We ran PBE on GaAlAsSb (P3m1, No. 156) ((0001)-plane biaxial strain: -1.5%) and found that its lattice parameter along the a axis is 4.169 Å, its c-axis length is 7.009 Å, its density is 4.617 g/cm3, its average nearest-neighbor distance is 2.535 Å, its shortest Sb–neighbor distance in the first coordination shell is 2.618 Å and its maximum first-shell Sb–neighbour separation r_max is 2.685 Å.
When ordered CdSe₀.₇₅Te₀.₂₅ (Pmm2, No. 25) is calculated with LDA, the V/N is 28.9 Å3/atom.
We ran SevenNet-0 (machine-learned potential) on RuPdNi2Ge4 (Pm) and found that its V/N is 14.8 Å3/atom.
When ordered ZnS₀.₄Se₀.₆ (I-4m2, No. 119) ((100)-plane biaxial strain: +1%) is calculated with PBE, the c-axis length is 28.36 Å, the density is 4.637 g/cm3, the average nearest-neighbor distance is 2.425 Å, the shortest S–neighbor distance in the first coordination shell is 2.388 Å, the maximum first-shell S–neighbour separation r_max is 2.401 Å and the strain perpendicular to the (100) plane is -0.669 %.
When Pb2TiTaO6 (P4/mmm) (+1% uniaxial strain along [100], other dimensions held) is calculated with LDA, the average DOS within approximately ±0.2 eV of the Fermi level is 0.299 states/eV per atom.
When Na₃GaO₃ (C2/m, No. 12) is calculated with PBEsol, the V/N is 13.6 Å3/atom.
We ran PW91 on ordered Ti₀.₅Zr₀.₅N (P4/mmm, No. 123) and found that its average DOS within approximately ±0.2 eV of the Fermi level is 0.419 states/eV per atom and its mean magnitude of the group velocity on the Fermi surface is 7.195 10⁵ m/s.
When ZrRuN₂ (R-3m, No. 166) is calculated with PBE, the density is 8.534 g/cm3, the average nearest-neighbor distance is 2.200 Å, the lattice parameter along the a axis is 3.320 Å, the c-axis length is 13.47 Å and the average Ru-site bond length (6 nearest neighbors) is 2.178 Å.